Computed values

1. Zn2Pd3O8 in C2/m, neutral Pd self-interstitial (Pd_{i}), 26-atom cell, chemical potentials of the pure elements: r²SCAN formation energy 2.25 eV
2. Ta4B3Sn in P63/mmc, neutral Sn-on-Ta antisite (SnTa) (6-fold site), 48-atom cell, chemical potentials of the pure elements: r²SCAN+SOC formation energy 6.36 eV
3. InZr2 in P63/mmc, neutral Zr monovacancy (VZr) (14-fold site), supercell of 36 atoms, under zirconium-rich conditions: AM05 (remark: doubtful: it includes the strain energy of another functional's geometry) formation energy 2.14 eV
4. VK2FCl4 in P4/mmm, neutral F monovacancy (v_{F}), 32-atom cell, chemical potentials of the pure elements: vdW-DF-cx (remark: doubtful: it includes the strain energy of another functional's geometry) formation energy 5.42 eV
5. Fe7Rh in Im-3m, neutral Rh vacancy, 32-atom cell, Rh-rich: OFR2 (remark: doubtful: it includes the strain energy of another functional's geometry) formation energy 2.80 eV
6. InAuNi2Sb in P3m1, neutral Sb monovacancy (VSb), 45-atom cell, chemical potentials of the pure elements: r²SCAN formation energy 2.16 eV
7. MoAg2Br6, neutral Ag-on-Mo antisite (AgMo) in a sheet, 36-atom cell, chemical potentials of the pure elements: HSE06 (remark: doubtful: it includes the strain energy of another functional's geometry) formation energy 3.29 eV
8. PtRh3La2P4 in C222, neutral La monovacancy (VLa), 30-atom cell, chemical potentials of the pure elements: PET-OMat-S (machine-learned potential) formation energy 4.55 eV